formula	symmetry	theory	remark	bandgap (r2SCAN, SOC not included) [eV]
SnTl₂GeCl₆	Cm	r2SCAN	-	3.21
C₁₆H₂₂F₄I₂N₂	P1̄	r2SCAN	-	3.87
Cs2AgYCl6	Fm-3m	r2SCAN	-	4.47
TlC3H2Se	P-1	r2SCAN	-	1.75
Sr(BrO₃)₂ (strontium bromate)	Cc	r2SCAN	-	4.91
AgLa₂RbS₄	Cmcm	r2SCAN	-	1.85
Ba₂HOBr	P3m1	r2SCAN	-	3.74
C₁₈H₁₄O₄S₃	P2₁	r2SCAN	-	2.63
Ba₃ScCO₃F₇	Cmcm	r2SCAN	-	5.61
C₁₂H₁₂Cl₂N₂Pt	C2/c	r2SCAN	-	2.41
NpAgK₂O₆	I4/mmm	r2SCAN	Its Ag is formally divalent, but has no moment here. Opposed spins weren't tried, and may lie lower and have a far wider gap, so this state and its values may be false	0.85
IrCoTi₂As₂	Pm	r2SCAN	-	1.06
Hg₂LiIO₆	R3̄	r2SCAN	-	1.15
In₃K₅F₁₄	P4/mnc	r2SCAN	-	5.70
NaMgP	P4/nmm	r2SCAN	-	2.30
LaPdSbO6	P-31c	r2SCAN	-	2.27
TiLiCsS₃	Cmcm	r2SCAN	-	1.39
Sn₂BeMgP₄	I4̄	r2SCAN	-	1.45
AgNaO	I4/mmm	r2SCAN	-	1.58
Ag3SbSe4	Pmn21	r2SCAN	-	0.37
CdBF₄Br	C2/m	r2SCAN	-	3.90
SnRbBrCl₂	P2₁/m	r2SCAN	-	3.13
InKSi₂O₆	C2/c	r2SCAN	-	4.37
SnBaGe	P3m1	r2SCAN	-	0.08